wurtzite-structure AlN containing 16.7 at.% calcium and 16.7 at.% hafnium relative to total cations, (0001) film, -2% biaxial strain, Al32Ca8Hf8N48 SQS cell, homogeneous polarization switching via the h-BN-like structure by HSE06 on r2SCAN+rVV10 geometries → calculated Eg (at the transition state) 2.28 eV
zinc-blende GaAs [F-43m], Si on As's site next to Si on As's site, charge -1, spin 1/2, about C2v symmetry, nucleus: Ga with 1 Si at 2.41 Å and 3 As at 2.46 to 2.49 Å, 2.41 Å from the atom with the most spin, mean of 2 alike by HSE06 (remark: probably depends on the cell's size; the isotropic part lacks core polarization) → Fermi contact term for ⁶⁹Ga 53.4 MHz, ⁶⁹Ga anisotropic hyperfine parameter b (A∥ = a + 2b) 15.8 MHz
rutile TiO2, vanadium incorporated on the Ti sublattice, charge -1, spin 1, about D2h symmetry, nucleus: Ti with 6 O at 1.93 to 2.00 Å, 3.57 Å from the atom with the most spin, mean of 4 alike by DD-PBE0 on HSE06 geometries (remark: not checked against measurements) → e²qQ/h of ⁴⁷Ti -19.5 MHz
quartz (SiO2) [P3_221, trigonal], interstitial Ir atom, q = +3 by r2SCAN (remark: such values missed their lab check; the frozen core may make Si's shifts 10 to 20% too large) → average initial-state Si 2p core-level shift (CLS, binding-energy scale) from pristine bulk for 2 atoms in the shell 2.8 Å from the defect center, lower in value of the shell's 2 environments 3.39 eV, Si 2p BE(defective) − BE(pristine), initial state only, 2-atom mean for the higher-valued of 2 kinds of site at 2.8 Å from the defect centre 3.52 eV, initial-state EB(defective) − EB(pristine) for Si 2p, averaged over 2 atoms 3.5 Å from the defect center 2.77 eV
decomposition of SiCl2* to SiCl* + Cl* over silicon-terminated Mo3Si(110) with preadsorbed oxygen (11.8 atoms/nm²), surface cell area 1.35 nm² by r2SCAN+rVV10//rev-vdW-DF2 (remark: the same calculation in rev-vdW-DF2 missed its lab check on clean surfaces' barriers; the layer has a lower arrangement that the search missed; the saddle has no imaginary mode on a rigid slab; the surface itself rearranges; the layer rearranges into a higher form than its reference, and a lower one may exist; any barrier to entering the layer is left out) → TS energy vs. gas-phase reactant -1.76 eV
Al2O3(1-102) (α phase, clean surface), surface O atom (bonded to H and 3 Al; donating an H bond to O; 0.1 Å above the adsorbate-free surface's top heavy atom) beside reacted acetylacetone (enol) (split into C5H7O2 (on Al) and H (on O)), 0.82 nm⁻² coverage by r2SCAN+rVV10 (remark: other products may be lower) → O–H bond length 0.97 Å, minimum bond distance r_min(O–Al) 1.85 Å, largest bond length d(O–Al) 2.14 Å, H···O hydrogen-bond length (as donor) 2.09 Å
MgO, complex of Ti incorporated on the Mg sublattice and the Mg vacancy, charge -2, spin 1, about C2v symmetry, nucleus: O with 6 Mg at 2.10 to 2.12 Å, 4.76 Å from the atom with the most spin, mean of 4 alike by HSE06 → smallest-magnitude principal value of the ¹⁷O hyperfine tensor -0.19 MHz, principal component of A(¹⁷O) with the second-largest magnitude -0.20 MHz, ¹⁷O principal hyperfine coupling constant (largest in magnitude) -0.54 MHz, core contribution to the ¹⁷O Fermi contact term 0.01 MHz
Nb2N [P-31m, trigonal], Cr incorporated on the Nb sublattice by PBEsol on r2SCAN geometries (remark: not checked against measurements) → Cr impurity formation energy, referenced to bulk Cr and bulk Nb 1.55 eV
scission of surface-bound Mo(CH2CHCHCH2)2(CH2CHCHCH) into surface-bound Mo(CH2CHCHCH2)2 and CH2CHCHCH on Mo(110) by harmonic transition-state theory on RPBE//rev-vdW-DF2 → log10(k1/s⁻¹), forward step, T = 200 °C -6.3, log10(k1/s⁻¹), forward step, T = 300 °C -2.8, log10(k1/s⁻¹), forward step, T = 400 °C -0.3, log10 of the reverse reaction rate per site in s⁻¹ at unit coverages and 300 °C -4.0
cleavage of the Mo–O bond by HF in water for the MoO2(OH)-OMoO2OH cluster model of MoO3, microsolvated by 2 extra waters, 1 mol/L etchant, metal binds the entering ligand first by ωB97M-V/SMD//B3LYP-D4 (remark: this method missed its lab check; includes the metal's uptake of water; the metal may hold too few waters; forms with a further bridge, which can be much lower, were left out) → Gibbs free energy of the reactant complex relative to the separated reactants at 25 °C 6.7 kJ mol⁻¹, Gibbs free energy of the first transition state (Mo-F bond formation and H transfer) relative to the separated reactants at 25 °C 26.9 kJ mol⁻¹, G_rel of the intermediate after coordination of a new non-water ligand to the metal and before bond cleavage (25 °C, reference: separated reactants) -23.1 kJ mol⁻¹, ΔG(TS2, Mo–O cleavage + H transfer) vs. separated reactants at 25 °C 22.5 kJ mol⁻¹, ΔG of the product complex vs. separated reactants (25 °C) 4.0 kJ mol⁻¹
hexagonal La2O3 [P-3m1, trigonal], complex of an interstitial H atom and an O self-interstitial, q = -1, on a 6-fold coordinated O site, C2h by HSE06 at r2SCAN's lattice (remark: the structure may be metastable in r2SCAN) → average H–O bond length (2 bonds of the defect H, 70-site supercell, single k-point) 1.160 Å, d(H···O) to the closest acceptor faced by the defect H (70-site supercell, 1 k-point) 1.161 Å, length of the shortest O–H bond at the defect center in a supercell of 70 lattice sites with single-k-point sampling 1.159 Å
pristine (110) face of NiAl, ordered monolayer of the carboxylic acid C8H8O2 (R-COOH → RCOO* + ½ H2, R = benzyl), grafting density 4.33 molecules/nm², 2 per simulation cell by r2SCAN+rVV10 on rev-vdW-DF2 geometries (remark: this kind of calculation missed its lab check; such changes were mostly too negative) → work function difference (coated minus uncoated) -1.78 eV
substrate-free film of 9 cation planes cut parallel to (110) from a halite-type GaN crystal (Fm-3m), bare surfaces by LDA on r2SCAN+rVV10 geometries (remark: not checked against measurements) → energy of the parent crystal relative to bulk wurtzite (P63mc) 872.5 meV per cation
ZrSiO4 [I41/amd], Al on Si's site, charge 0, spin 1/2, about Cs symmetry by PBEsol on HSE06 geometries (remark: a lower, rearranged state exists) → combined contribution of all aluminum atoms to the net spin magnetisation -0.01 electrons, combined contribution of all oxygen atoms to the net spin magnetisation 1.04 electrons, combined contribution of all silicon atoms to the net spin magnetisation -0.01 electrons, combined contribution of all zirconium atoms to the net spin magnetisation -0.03 electrons
amorphous mixed oxide of indium, gallium and zinc in the atomic proportions 3:1:1, Ga atom (bonded to 4 O; 3.54 Å from the defect) at an O vacancy holding one H (charge -1; as H on metal; the missing O was bonded to 2 In and 2 Zn; nearest metals Zn at 1.7 Å, Zn at 1.9 Å, In at 2.4 Å, Zn at 2.5 Å and Ga at 3.2 Å) by HSE06 on r2SCAN geometries (remark: such values missed their lab check; a learned potential made the glass; it may ionize in a larger cell; metals trap two of the electrons, and in HSE06 such forms are almost never as stable as charge +1; includes a lasting rearrangement of the glass) → quadrupole interaction constant C_Q of the ⁷¹Ga nucleus -23.4 MHz
gaseous InMePh, name: methyl(phenyl)indium by binary-encounter-Bethe (BEB) theory on G0W0 levels//ωB97X-D3(BJ) (remark: not checked against measurements) → total ionization cross section at an incident electron energy of 50 eV 21.7 Å², total ionization cross section at an incident electron energy of 70 eV 22.6 Å², total ionization cross section at an incident electron energy of 100 eV 21.8 Å², total ionization cross section at an incident electron energy of 200 eV 17.2 Å², total ionization cross section at an incident electron energy of 500 eV 10.2 Å², total ionization cross section at an incident electron energy of 1000 eV 6.18 Å²
NH2/NH-terminated a-Si3N4 (4.3 NH2 nm⁻², 4.3 NH nm⁻²), etch step (*N)2SiF2 + HF(g) + HF(g) → (*N)SiF3 + *NH + HF(g) (HF breaking the Si-N back bond, with a second HF as the proton's relay; once the site has reacted with 1 HF; the site also has a dative bond to *NH), at the Si that starts bonded to F at 1.64, F at 1.68, N at 1.86, N at 1.96 and N at 1.96 Å, whose 1.86 Å bond breaks, 1.16 nm² cell by r2SCAN+rVV10 (remark: one patch of a glass that a learned potential made; one site of one small amorphous model; other bonds change too; the saddle covers only a later part of the step; the surface is metastable, as it has a lower form; so low a frequency is only rough) → transition-state imaginary frequency ν‡ (lower limit) 68 cm⁻¹
IrH(PF3)4···CH3 pre-reaction complex for gas-phase abstraction leading to Ir(PF3)4 + CH4, doublet state by PW6B95-D3(BJ)//ωB97X-D3(BJ) (remark: not checked against measurements; strong spin-orbit coupling is left out) → relative enthalpy ΔH at 298 K (isolated reactants taken as zero) -5.2 kJ mol⁻¹
Si, complex of Bi at a substitutional site and Bi at a substitutional site, N↑ − N↓ equivalent to 1 μB at q = +1 and 0 μB at q = 0 by HISS + one-dimensional multiphonon theory with HSE06 coupling (remark: one charge is never the lowest (negative U); it has rearranged away from the named sites; the pair isn't bound at some charges; one vibration describes it poorly; from an extrapolated curve; near or past the s-wave limit, so it only shows fast capture; such values missed their lab check badly, and real capture can be far faster) → σn (direct multiphonon, 300 K, q = +1) 3.8e-12 cm²
one adsorbed Mn atom on a (100)-oriented Cu substrate compressed by 1.5% along both in-plane directions by r2SCAN+rVV10 (remark: this method missed its lab check on metal adatoms) → adsorption energy referenced to the isolated gas-phase atom (negative if bound) -2.831 eV
amorphous InGaO_x (In/Ga = 3/1), Ga atom (bonded to 4 O; 2.73 Å from the defect) at interstitial H (charge -1; as a hydroxyl; nearest metals Ga at 2.7 Å, Ga at 2.7 Å, In at 2.8 Å, In at 2.8 Å and Ga at 3.2 Å) by r2SCAN (remark: such values missed their lab check; a learned potential made the glass; metals trap two of the electrons, and in HSE06 such forms are almost never as stable as charge +1; includes a lasting rearrangement of the glass) → quadrupole interaction constant C_Q of the ⁷¹Ga nucleus -12.5 MHz, electric-field-gradient (EFG) asymmetry η 0.45
monoclinic ZrO2 [P21/c], Cl on O's site next to N on O's site, charge +1, spin 1/2, on the O site with 3 Zr at a mean 2.09 Å and the O site with 3 Zr at a mean 2.09 Å, about C1 symmetry, nucleus: Cl with 3 Zr at 2.42 to 2.63 Å and 3 O at 2.65 to 2.71 Å, part of the defect, 2.8 Å from the atom with the most spin by r2SCAN on HSE06 geometries (remark: this charge is never the stable one; the isotropic part lacks core polarization; in a test radical the isotropic part was over 25% off the all-electron value) → ³⁵Cl isotropic HFCC -0.37 MHz, anisotropic ³⁵Cl hyperfine parameter b (A∥ = a + 2b) 0.67 MHz
amorphous InZnO_x (In/Zn = 1/2), O atom (bonded to 1 In and 3 Zn; 3.23 Å from the defect) at interstitial H (charge -1; as H on metal; nearest metals Zn at 1.6 Å, In at 2.2 Å, Zn at 2.4 Å, In at 3.1 Å and Zn at 3.1 Å) by HSE06 on r2SCAN geometries (remark: such values missed their lab check; a learned potential made the glass; usually not the lowest form at this charge) → nuclear quadrupole coupling constant C_Q of ¹⁷O -0.78 MHz
reaction Hf(CH3)Cp2* → Hf(CH3)(Cp)* + (Cp)* on Hf/N-terminated HfN(100) by harmonic transition-state theory on rev-vdW-DF2 (remark: this method missed its lab check on barriers) → log10(k1/s⁻¹), forward step, T = 200 °C 3.1, log10(k1/s⁻¹), forward step, T = 300 °C 4.9, log10(k1/s⁻¹), forward step, T = 400 °C 6.3, log10 of the reverse reaction rate per site in s⁻¹ at unit coverages and 300 °C -3.7